TASK predicts that CdZn4S3Te2 (space group Imm2) has a hole eff. mass (directional harmonic avg.) of 0.559 m₀.
r2SCAN meta-GGA predicts that NaAlS2 (space group C2/c) (remark: doubtful) has a hole eff. mass (directional harmonic avg.) of 1.717 m₀.